Computed values

Within optB88-vdW, delafossite CuRhO2 [R-3m] (uniaxially strained by +1.6% along [1-100]) (remark: doubtful) is found to have an electron band mass of 0.57 m_0.
Within MACE-MPA-0 (machine-learned potential), MnFe2Co [Immm] (remark: without LO-TO splitting) is found to have a highest optical phonon frequency at Γ of 272 cm-1.
TlGaPAs [R3m] was studied in PW91 (remark: doubtful), where its electronic DOS in a window of about ±0.2 eV centered on the Fermi energy equals 0.060 states/eV per atom.
IrSn2 [Fm-3m] was studied in PW91, where its minimum optical phonon frequency ω_min at the Γ point (imaginary modes negative) equals 138.6 cm-1.
SnMgTe2 [R-3m] (external pressure of 3 GPa) was studied in PET-OMAD-S (machine-learned potential), where its atomic volume equals 27 Å³ per atom.
GeTeSe4 [Cmmm] (external pressure of 1.5 GPa) was studied in optB86b-vdW, where its electronic DOS in a window of about ±0.2 eV centered on the Fermi energy equals 0.577 states/eV per atom.
Ba2InBi [Amm2] (applied [100]–[001] shear of +3.6%) was studied in revPBE+D3(BJ), where its electronic DOS in a window of about ±0.2 eV centered on the Fermi energy equals 0.620 states/eV per atom and its ⟨vF⟩ equals 3.128 10⁵ m/s.
Within optB86b-vdW, AlB3N2As2 [Pmm2] is found to have a computed Eg^dir of 0.994 eV.